According to r2SCAN, Ga₈Rh₃Y₃ (space group Immm, no. 71) (r2SCAN-optimized geometry with lattice parameters a < b < c) has a mean Fermi velocity of 4.00 ×10⁵ m/s. At the ωB97X-D3(BJ) level, gaseous HfCl3 (name: hafnium trichloride) shows a zero-point energy of 0.086 eV. According to PBE0-D3(BJ)//ωB97X-D3(BJ), the gas-phase ion-pair formation e⁻ + Ga(iPr) → Ga⁺ + iPr⁻ + e⁻ (remark: not checked against measurements) has a thermochemical threshold energy at 0 K of 8.57 eV. At the PBE0-D3(BJ) level, the gas-phase reaction Ge(allyl)Me3 → GeMe3 + allyl (remark: not checked against measurements) shows a bond dissociation enthalpy at 298 K of 260.0 kJ/mol and a reaction entropy at 298 K and 1 bar of 166 J/(mol K). According to HSE06, magnesium replacing silicon (Mg_{Si}) in beta-N₄Si₃ (space group P6₃/m, no. 176) (charge 0, spin 1, about Cs symmetry, nucleus: Si with 4 N at 1.72 to 1.73 Å, 4.12 Å from the atom with the most spin, mean of 3 alike) (remark: the isotropic part lacks core polarization) has a principal ²⁹Si hyperfine value (smallest in size) of 13.5 MHz, a principal ²⁹Si hyperfine value (middle in size) of 13.7 MHz and a principal ²⁹Si hyperfine value (largest in size) of 14.0 MHz. At the PBEsol level, In:HfO₂ in the antipolar Pbca phase, 18.8 cation% In, with compensating V_O on 4.69% of O sites (zero stress, one Hf₂₆In₆O₆₁ special quasirandom structure (SQS)) (remark: not checked against measurements) shows a shortest edge of the pseudocubic cell of 5.044 Å, a middle edge of the pseudocubic cell of 5.074 Å and a longest edge of the pseudocubic cell of 5.212 Å. At the r2SCAN level, SnS-type monolayer SnS (ε_armchair = -2%, zigzag axis fixed, relaxed from a polar configuration) (remark: not checked against measurements) shows a 2D stress along the armchair axis (positive if tensile) of -0.29 N/m and a 2D stress along the zigzag axis (positive if tensile) of -0.34 N/m. At the transition-state theory on rev-vdW-DF2//r2SCAN+rVV10 level, the reaction MoCl5 → MoCl4* + Cl* at a full inhibitor layer of methanethiol (bound by MeSH → CH3S* + ½ H2; 6.2 per nm²) on clean TiN(100) (in-plane cell area 1.78 nm², pressure of the gas 10 Pa) (remark: not checked against measurements; from a constrained structure, not a true saddle; other bonds change too; the rate leaves out the wait in a deeper state, so may be far too fast; the top may be a constrained point on the way into the layer; with estimated vibrations) shows a log10 of the reverse rate constant in s⁻¹ (400 °C) of 4.7.